DFT results

LiMnNi4O8 (space group I-4m2) by PBE+U -> maximum local spin moment 4.220 μ_B
CdSnMgO3 (space group Pmm2) by DFT-PBEsol -> computed minimum direct energy gap 0.888 eV
Cd4HgS5 (space group Imm2) by Stillinger-Weber (force field) -> mean atomic volume 24.9 A^3/atom
GaAlNSb (space group R3m) by DFT-PBEsol -> electronic density of states near the Fermi level (within about 0.2 eV) 0.418 states/eV per atom, average electron speed at the Fermi level 5.515 10⁵ m/s